Calculated properties

compound  symmetry  system  method  remark  result
YScN₂ (yttrium scandium nitride)  P4/mmm  [100] axis strained uniaxially by -3%  DFT (PBEsol)  -  lowest optical phonon at the zone centre (negative if imaginary) -158.2 cm⁻¹
rutile niobium dioxide  -  -  DFT-LDA  -  density of states within about 0.2 eV of the Fermi level 0.494 states/eV per atom
ScCuMn2S4  P4/mmm  -  DFT (PBE)  -  density 4.447 g/cm³; mean distance to the nearest neighbour 2.350 Å; lattice constant a 4.388 Å; lattice constant c 6.720 Å
Ge₃SiO₈  C2  -  DFT (PBE)  -  volume 15.6 Å³/atom
layered LiTiO2  R-3m  on the lattice of LiMoO2  RPBE+SOC  -  density of states within about 0.2 eV of the Fermi level 0.309 states/eV per atom; mean Fermi velocity 4.724 10⁵ m/s
Ga₆AlSb₇ (gallium aluminum antimonide)  Imm2  P = 6 GPa  r2SCAN meta-GGA  -  longest distance from Al to its first shell of neighbours 2.597 Å; change in volume -8.613 %
BaCrSb₂ (barium chromium antimonide)  I4/mmm  -  CHGNet 0.3.0 (machine-learned potential)  doubtful: it relaxed to a cell whose proportions differ from the given one's by over 8%  volume 30.4 Å³/atom
ScAlN₂ (scandium aluminum nitride)  R3̄m  biaxial ε∥ = +2%, (112̄0) plane  PET-OMat-S (machine-learned potential)  -  lowest optical phonon at the zone centre (negative if imaginary) 173.0 cm⁻¹